First-principles data

Crystal & System & Theory & Remark & Result \\
\hline
the reaction Al(CH3CH(CH2)CH3)Br* → AlBr* + CH3CH(CH2)CH3* on Al-terminated Al3Ta(110) & - & harmonic transition-state theory on optB88-vdW//rev-vdW-DF2 & the same calculation in rev-vdW-DF2 missed its lab check on barriers; the surface itself rearranges & log₁₀(k_−1/s⁻¹), reverse step, per site with θ = 1 for each reacting adsorbate, T = 300 °C 8.0 \\
diamond (carbon) & substitutional Li impurity, charge state +1, 2 unpaired electrons, off-center Li, free-carrier scattering neglected, defect concentration 1 × 10²⁰ cm⁻³ & PBEsol (partly with r²SCAN force constants) + T-matrix and Boltzmann transport & the same calculation in r2SCAN missed its lab check on dopants that give free carriers; leaves out scattering by the defect's spin or reorientation; from a small supercell, whose images affect the defect strongly; rough, as a distortion around the defect is nearly unstable & κ$_{lat}$ at 300 K with the defects modeled as pure mass disorder 1990 W/m·K; κ$_{lat}$ at 300 K with the defect modeled as a pure force-constant perturbation 595 W/m·K \\
an interstitial O2 molecule in amorphous In-Ga-Zn oxide (In:Ga:Zn = 10:1:1) & at a site beside a void where it rests at charge 0 as a triplet O2 molecule, with O bonded to Zn at 2.49 Å, and O bonded to no metal & HISS & a learned potential made the glass; not checked against measurements, and a related check on crystals missed; one site in one model; includes a lasting rearrangement of the glass & U_eff -0.72 eV \\
a single H adatom on Ir(111) & - & transition-state theory on r²SCAN+rVV10 & this method missed its lab check on barriers; a lower route may have been missed & jump rate per path along the easiest diffusion direction at 25 °C 6.5e+10 s⁻¹; jump rate per path along the easiest diffusion direction at 100 °C 2e+11 s⁻¹; jump rate per path along the easiest diffusion direction at 250 °C 7.5e+11 s⁻¹; jump rate per path along the easiest diffusion direction at 400 °C 1.6e+12 s⁻¹ \\
methylated amorphous SiO2 (a model of SiOCH), with 2.8 Si-CH3 and 1.4 OH per nm² & tris(acetylacetonato)ruthenium adsorbed on a full inhibitor layer of acetic acid (bound by AcOH + OH* → C2H3O2* + H2O; 0.7 per nm²), 1.45 nm² cell & HSE06-D3(BJ)//r²SCAN+rVV10 & not checked against measurements; crowded by its periodic images; one patch of a glass that a learned potential made; the slab may have a lower form & adsorption energy for molecular (undissociated) adsorption, negative if favorable -1.18 eV \\
single gas-phase pair of neutral P and V atoms & collision: head-on, energy: CM frame, electronic state: lowest found & scalar-relativistic CCSD(T) & not checked against measurements & minimum internuclear distance at a collision energy of 1 eV 1.631 Å; minimum internuclear distance at a collision energy of 3 eV 1.554 Å; minimum internuclear distance at a collision energy of 10 eV 1.394 Å; minimum internuclear distance at a collision energy of 100 eV 0.917 Å; minimum internuclear distance at a collision energy of 300 eV 0.688 Å; minimum internuclear distance at a collision energy of 1000 eV 0.4503 Å \\
a-In–Ga–Zn–O with cation ratio In:Ga:Zn = 3:1:2 & O atom (bonded to 1 In, 1 Ga and 1 Zn; 3.18 Å from the defect) at an O vacancy (charge 0; the missing O was bonded to 1 In, 1 Ga and 2 Zn; nearest metals Ga at 1.7 Å, Zn at 1.8 Å, Zn at 1.9 Å, In at 2.6 Å and Ga at 3.3 Å) & r2SCAN & not checked against measurements; a learned potential made the glass; with the core hole its sign may differ & ΔE$_B$(O 1s, initial state) with respect to the pristine-film O average 0.03 eV; initial-state O 1s core-level binding energy shift relative to the same atom in the defect-free structure -0.12 eV \\
elementary step cyclo[C(CH(CH$_3$)$_2$)CHCHC(CH$_3$)(O)CHCH]* + O* -> cyclo[C(CH(CH$_3$)$_2$)CHCC(CH$_3$)(O)CHCH]* + OH* on the Ru(10$\bar{1}$5) surface & - & rev-vdW-DF2 & a much lower path may exist & TS C···H distance (bond cleavage) 1.38 Å; H···O distance in the TS geometry (bond making) 1.35 Å; magnitude of the imaginary vibrational wavenumber at the saddle point, slab kept rigid 1441 cm⁻¹; total net Bader charge of the adsorbed species in the TS geometry -1.70 e; ZPE correction to E$_a$,fwd -0.16 eV \\